{"compound": "F-for-O substitution in amorphous Ga-Zn oxide with 2 Ga to every 1 Zn", "system": "O site, pre-defect bonds 1.84/1.88 Å to Ga and 1.96 Å to Zn, EF = EC, vs. ½F2 and ½O2", "method": "HSE", "remark": "a learned potential made the glass; not checked against measurements; one site in one model", "formation energy (charge -1) [eV]": 0.49}
{"compound": "bare A face of GaAs(111) reconstructed with 2×2 periodicity", "system": "reaction Sb(CH3)3(g) → Sb(CH3)2* + CH3* (dissociative adsorption; Sb(CH3)2 goes to the Ga atom and CH3 to the As atom) at two bonded surface atoms (bare Ga and bare As), 1.66 nm² surface cell", "method": "r2SCAN+rVV10", "zero-point correction to the adsorption energy before reaction [eV]": 0.04, "zero-point correction to the reaction energy (from the separated reactants to the product) [eV]": 0.06}
{"compound": "cubic Si", "space_group": "Fd-3m", "system": "rhodium on the silicon site at the undissociated screw dislocation, Burgers vector 1/2⟨110⟩, line along ⟨110⟩, core structure: glide set, reconstructed with a double period, one defect per 15.4 Å of line", "method": "dielectric-dependent r2SCAN hybrid on r2SCAN geometries", "remark": "the same calculation in r2SCAN missed its lab check", "binding energy to the dislocation (positive if they attract, Fermi level at mid-gap, charge -1 at the core and +1 in the bulk) [eV]": 1.13}
{"compound": "4H-SiC", "space_group": "P6_3mc", "system": "defect pair of an O-for-C substitution and a S-for-C substitution, lowest-energy configuration for each charge state", "method": "HSE", "remark": "its two charges lie on unlike sites or axes; not checked against measurements", "transition level above the valence band top at a hydrostatic volume change of -1.5% (+1/0) [eV]": 2.995, "transition level above the valence band top at a hydrostatic volume change of +1.5% (+1/0) [eV]": 2.860, "transition level above the valence band top at -1% strain under uniaxial stress along [100] in the most favourable orientation (+1/0) [eV]": 2.940, "transition level above the valence band top at +1% strain under uniaxial stress along [100] in the most favourable orientation (+1/0) [eV]": 2.882}
{"compound": "baddeleyite-type HfO2", "system": "defect pair of a N-for-O substitution and an Y-for-Hf substitution, charge -1, spin 1/2, on the O site with 4 Hf at a mean 2.20 Å, about C1 symmetry, nucleus: O with 4 Hf at 2.12 to 2.30 Å, 2.6 Å from the atom with the most spin", "method": "PBEsol on HSE06 geometries", "remark": "this charge is never the stable one", "isotropic ¹⁷O hyperfine coupling a [MHz]": -11.8, "axial ¹⁷O hyperfine coupling b (A∥ = a + 2b) [MHz]": -7.02, "quadrupole coupling eQVzz/h of ¹⁷O [MHz]": -0.77, "net spin on the atom (in its Voronoi cell) [electrons]": 0.043}
{"compound": "otherwise adsorbate-free InN(11-20) surface", "system": "reaction NH3(g) + C2H5* → NH2* + C2H6(g) (exchange with a surface group; the molecule's H atom bonds to the surface group's C atom, and the rest of the molecule stays on the surface) at a surface In atom, H bonded to a neighbouring N, A = 1.40 nm² per cell", "method": "HSE06-D3(BJ)//r2SCAN+rVV10", "remark": "not checked against measurements; the barrier may be largely the molecule's release from another site; the path ends above the lowest product, and the step's own rise may be far lower", "overall barrier (largest rise from any state to a later one, desorption included) [eV]": 1.90}
{"compound": "amorphous In-Ga-Zn oxide (In:Ga:Zn = 1:1:4)", "system": "In atom (neighbours O at 2.07, 2.13, 2.15, 2.16 and 2.36 Å; nearest metal Zn at 3.03 Å; 4.94 Å from the defect) at an O vacancy (charge +1; the missing O was bonded to 4 Zn; nearest metals Zn at 1.8 Å, Zn at 2.1 Å, Zn at 3.1 Å, Zn at 3.2 Å and In at 3.4 Å)", "method": "r²SCAN", "remark": "a learned potential made the glass; it may ionize in a larger cell; this form is never the stable one in HSE06", "net s spin on the atom (in its PAW sphere) [electrons]": 0.004, "net p spin on the atom (in its PAW sphere) [electrons]": 0.001, "net d spin on the atom (in its PAW sphere) [electrons]": 0.000}
{"compound": "β-Si3N4 (0001) with surface densities of 6.0 nm⁻² for NH2 and 6.0 nm⁻² for NH", "system": "N atom (in C9H24N3Zr; bonded to 2 C and Zr; one of 3 alike) of the adsorbed product of the step N-H* + Zr(NEtMe)4 → N-Zr(NEtMe)3* + HNEtMe, at a coverage of 0.67/nm²", "method": "r2SCAN+rVV10", "remark": "the product may have lower forms", "shortest bond length N-C [Å]": 1.45, "longest bond length N-C [Å]": 1.46, "bond length N-Zr [Å]": 2.10, "height above the adsorbate-free surface's top heavy atom [Å]": 2.3}
{"compound": "reaction HI* → H* + I* on Ru(0001) precovered with 1.3 cod per nm²", "system": "1.59 nm² cell, cod: 1,5-cyclooctadiene", "method": "harmonic transition-state theory on rev-vdW-DF2", "remark": "this method missed its lab check on clean surfaces' barriers; any barrier to entering the layer is left out; the saddle is mainly another motion than the bond's breaking", "log10 of the reaction probability per collision from the gas (300 °C, if the layer doesn't block it)": 0.0}
{"compound": "(OH + H)/AlN(10-10) (one Al-OH bond per top Al, one N-H bond per top N)", "system": "Cl atom (bonded to Zr; one of 4 alike) of intact adsorbed ZrCl4, at a coverage of 1.08/nm²", "method": "r2SCAN ΔSCF on r2SCAN+rVV10 geometries", "remark": "not checked against measurements; the surface is metastable, as it has a lower form", "core-level Cl 2p3/2 binding-energy shift (relative to Cl bonded to Zr in gaseous ZrCl4) [eV]": -2.81, "initial-state part of the Cl 2p3/2 shift (relative to Cl bonded to Zr in gaseous ZrCl4) [eV]": -1.87, "final-state (screening) part of the Cl 2p3/2 shift (relative to Cl bonded to Zr in gaseous ZrCl4) [eV]": -0.94}
{"compound": "B-Nb2O5", "space_group": "C2/c", "system": "Pt on Nb's site", "method": "r2SCAN with HSE06 band edges", "remark": "such peaks were too low in GaN", "emission peak if radiative (electron capture at charge 0) [eV]": 1.56}
{"compound": "zircon-type HfSiO4", "system": "defect pair of a N-for-O substitution and antisite Si on the Hf sublattice, charge state 0, total spin 1/2, point group approx. Cs", "method": "HSE", "net spin on all the Hf atoms [electrons]": -0.01, "net spin on all the N atoms [electrons]": 0.90, "net spin on all the O atoms [electrons]": 0.11, "net spin on all the Si atoms [electrons]": 0.00}
{"compound": "hexagonal NbN", "space_group": "P-6m2", "system": "Sn interstitial", "method": "PBEsol on r2SCAN geometries", "remark": "not checked against measurements; it pushes an atom of N off its site", "solution energy (against bulk Sn) [eV]": 13.81}
{"compound": "rutile SnO2", "space_group": "P4_2/mnm", "system": "Ag-for-Sn substitution, charge -1, spin 1, about D2h symmetry, nucleus: O with 3 Sn at 2.04 to 2.08 Å, 4.69 Å from the atom with the most spin, mean of 2 alike", "method": "DD-PBE0 on HSE06 geometries", "isotropic ¹⁷O hyperfine coupling a [MHz]": -5.49, "axial ¹⁷O hyperfine coupling b (A∥ = a + 2b) [MHz]": -1.39, "quadrupole coupling eQVzz/h of ¹⁷O [MHz]": 6.48, "net spin on the atom (in its Voronoi cell) [electrons]": 0.015}
{"compound": "indium gallium oxide (amorphous, 1 In per 5 Ga)", "system": "O atom (bonded to 3 Ga at 1.83 to 2.00 Å), quenched sample no. 3, free of defects", "method": "LAK on r2SCAN geometries", "remark": "such values missed their lab check; a learned potential made the glass", "quadrupole coupling C_Q of ¹⁷O [MHz]": 3.97}
{"compound": "rutile GeO2", "system": "Fe-for-Ge substitution", "method": "DD-RSH-CAM", "remark": "this method missed its lab check on levels", "zero phonon line (electron capture at charge 0) [eV]": 4.30, "relaxation energy (electron capture at charge 0) [eV]": 0.91, "mean phonon energy (electron capture at charge 0) [meV]": 85, "lower bound on the Huang Rhys factor (electron capture at charge 0)": 10.6, "classical barrier to nonradiative capture (electron capture at charge 0) [eV]": 3.17, "emission peak if radiative (electron capture at charge 0) [eV]": 3.39}
{"compound": "TiO2(001) (anatase, hydroxylated, terminal OH at 4.7 nm⁻²)", "system": "surface Ti atom (bonded to 5 O, and to F of the adsorbate; 1.7 Å below the adsorbate-free surface's top heavy atom; Ti-O 1.89 to 2.03 Å, Ti-adsorbate F 2.07 Å) beside intact adsorbed MoF6, at a coverage of 0.78/nm²", "method": "r2SCAN ΔSCF on r2SCAN+rVV10 geometries", "remark": "its lab check passed, but had no case like this; the real surface's full reconstruction is left out; its calibration, in a metal, may not carry over; at best metastable, as a reacted form is lower; less sure for a transition metal in a compound", "core-level Ti 2p3/2 binding energy (from the vacuum level of the adsorbate-free surface, calibrated to one measured line) [eV]": 463.81}
{"compound": "C2H6 adsorbed on the Rh (100) facet", "method": "optB88-vdW//rev-vdW-DF2", "remark": "the same calculation in rev-vdW-DF2 missed its lab check", "adsorption energy (negative if bound) [eV]": -0.36, "formation energy (against CH4(g) and H2(g)) [eV]": 0.35}
{"compound": "amorphous Ga-Zn oxide (Ga:Zn = 1:2)", "system": "O atom (of a hydroxyl; neighbours Ga at 1.84 Å (which has 4 O), Ga at 1.88 Å (4 O); H at 0.996 Å; 1.0 Å from the defect) at interstitial H (charge -1; as a hydroxyl; nearest metals Ga at 2.4 Å, Ga at 2.5 Å, Zn at 2.8 Å, Ga at 2.8 Å and Zn at 3.3 Å)", "method": "r²SCAN", "remark": "such values missed their lab check; a learned potential made the glass; it may ionize in a larger cell; metals trap two of the electrons, and in HSE06 such forms are almost never as stable as charge +1; includes a lasting rearrangement of the glass", "quadrupole coupling C_Q of ¹⁷O [MHz]": 7.01, "field-gradient asymmetry η": 0.52}
{"compound": "GaF3 in the amorphous phase", "system": "reaction Ga* + 3 F* + 2 Zn(C2H5)2(g) → Ga vacancy + GaF(C2H5)2(g) + 2 ZnF(C2H5)(g) at a top Ga atom (originally bonded to 5 F), 1.39 nm² surface cell", "method": "r2SCAN+rVV10", "remark": "this method missed its lab check on which materials etch; one site of one small amorphous model", "overall reaction energy per atom removed [eV]": 2.22}
{"compound": "alpha-quartz SiO2", "space_group": "P3_221", "system": "defect pair of a S-for-O substitution and the O vacancy, q = +1, S = 1/2, approximately C1 symmetry", "method": "r2SCAN on HSE06 geometries", "remark": "this charge is never the stable one", "net spin on all the O atoms [electrons]": 0.21, "net spin on all the S atoms [electrons]": 0.10, "net spin on all the Si atoms [electrons]": 0.69}
{"compound": "unsupported 6-cation-layer slab model of the rutile (P42/mnm) TiO2 (110) surface", "system": "2×1 lateral cell (38 Å²), no adsorbates, 1 substitutional Zr at Ti sites, dopants in cation layer 1 from the surface", "method": "r2SCAN+rVV10", "remark": "not checked against measurements", "solution energy (taking up monoclinic ZrO2 and giving off rutile TiO2) [eV per Zr]": 0.766, "change on doping in the vacuum-level step (face near the dopants minus far face) [eV]": -0.33}
{"compound": "amorphous InGaZnO_x (In/Ga/Zn molar ratio 1/2/1)", "system": "O atom (bonded to 1 In, 1 Ga and 1 Zn; to 1 In, 2 Ga and 1 Zn without the defect; 3.26 Å from the defect) at an O vacancy holding one H (charge -1; as H on metal; the missing O was bonded to 1 In, 1 Ga and 1 Zn; nearest metals Zn at 1.7 Å, Ga at 1.9 Å, In at 2.6 Å, Ga at 3.0 Å and Ga at 3.4 Å)", "method": "HSE06 on r2SCAN geometries", "remark": "such values missed their lab check; a learned potential made the glass; it may ionize in a larger cell; metals trap two of the electrons, and in HSE06 such forms are almost never as stable as charge +1", "quadrupole coupling C_Q of ¹⁷O [MHz]": 5.15}
{"compound": "CH3CH(CH3)NCHCH3 adsorbed on the (10-11) facet of Ni2Al3 with Al as the terminating layer", "method": "r2SCAN+rVV10//rev-vdW-DF2", "remark": "the same calculation in rev-vdW-DF2 missed its lab check", "adsorption energy (negative if bound) [eV]": -2.36, "formation energy (against CH4(g), NH3(g) and H2(g)) [eV]": 2.77}